Simulation summary

HSE06 run on La2OCl3 (space group C2/m) finished: calculated band gap = 1.8 eV
HSE06 run on K2Cu(SeO4)2 (space group P-1) finished: calculated band gap = 4.1 eV